Calculated properties

1. a-HfO2 (6.7 OH/nm²), reaction O-[C2H6ClSi]* + HfCl4 → O-HfCl3* + [C2H6ClSi]Cl at a full inhibitor layer of dichlorodimethylsilane (bound by SiMe2Cl2 + H* → SiC2H6Cl* + HCl; 3.3 per nm²), less one molecule per cell,, in-plane cell area 1.19 nm²: rev-vdW-DF2//r2SCAN+rVV10 (remark: not checked against measurements; an unconfirmed saddle; one patch of a glass that a learned potential made) transition-state energy (relative to the separated reactants) 0.80 eV, activation barrier (from the adsorbed state) 1.68 eV